Computed values

According to r2SCAN, a neutral vacant Cr site in AuCrF$_{6}$ in #148 (32-atom supercell) has a mean outward shift of the defect site's first shell of neighbours of 0.325 Å and a largest shift of a host atom of 0.336 Å.
At the PBEsol level, a neutral vacant Cu site in TiCuSrH$_{6}$ in #216 (36-atom supercell) shows a mean outward shift of the defect site's first shell of neighbours of 0.087 Å and a largest shift of a host atom of 0.150 Å.
At the r2SCAN level, a neutral vacant As site (site 3 of 3) in Cu$_{3}$MgBa$_{2}$As$_{4}$ in #115 (30-atom supercell) shows a mean outward shift of the defect site's first shell of neighbours of 0.059 Å and a largest shift of a host atom of 0.334 Å.
At the r2SCAN level, a neutral vacant O site (site 2 of 4) in Ga$_{3}$Cu$_{4}$ScO$_{8}$ in #10 (32-atom supercell) shows a mean outward shift of the defect site's first shell of neighbours of -0.116 Å and a largest shift of a host atom of 0.657 Å.
At the r2SCAN level, a neutral vacant Ca site (7-fold site) in CuCa$_{4}$ in #2 (30-atom supercell) (remark: doubtful: the result may have an error that comes from the set-up or the analysis) shows a mean outward shift of the defect site's first shell of neighbours of 0.204 Å.
According to r2SCAN, a neutral W vacancy in TaW2Mo5 in I4/mmm (32-atom cell) has a mean outward shift of the defect site's first shell of neighbours of -0.014 Å and a largest shift of a host atom of 0.028 Å.
At the r2SCAN level, a neutral Au vacancy (next to 2 Au and 6 Sn) in AuCuSn2 in P-3m1 (36-atom cell) shows a mean outward shift of the defect site's first shell of neighbours of -0.118 Å and a largest shift of a host atom of 0.124 Å.
According to r2SCAN, a neutral Ga-on-Cr antisite in Al$_{2}$GaCr in #139 (32-atom supercell) has a mean outward shift of the defect site's first shell of neighbours of 0.055 Å and a largest shift of a host atom of 0.076 Å.
According to r2SCAN, a neutral Au vacancy in AuCu3 in Pmmm (32-atom cell) has a mean outward shift of the defect site's first shell of neighbours of -0.060 Å and a largest shift of a host atom of 0.128 Å.
According to PBEsol, a neutral vacant S site (site 4 of 4) in GaIn$_{3}$S$_{4}$ in #6 (32-atom supercell) has a mean outward shift of the defect site's first shell of neighbours of -0.334 Å and a largest shift of a host atom of 0.422 Å.
At the r2SCAN level, a neutral vacant In site (6-fold site) in In$_{4}$Au$_{3}$ in #12 (28-atom supercell) shows a mean outward shift of the defect site's first shell of neighbours of 0.061 Å and a largest shift of a host atom of 0.129 Å.
According to r2SCAN, a neutral Cu-on-Rh antisite (next to 4 Al and 4 Cu) in Rh4CuAl3 in Pmmm (32-atom cell) has a mean outward shift of the defect site's first shell of neighbours of -0.008 Å and a largest shift of a host atom of 0.041 Å.